Formula & Case & Method & Remark & Transition level above valence band of orthorhombic Hf0.5Zr0.5O2 (+1/-1) [eV] \\
\hline
O vacancy with added H near the interface of orthorhombic Hf$_{0.5}$Zr$_{0.5}$O$_{2}$(100) on amorphous SiO$_{2}$ & 5.9 Å into the orthorhombic Hf0.5Zr0.5O2 from interface 1 & HISS & one site in one model; the same calculation in HSE06 missed its lab check & 5.61 \\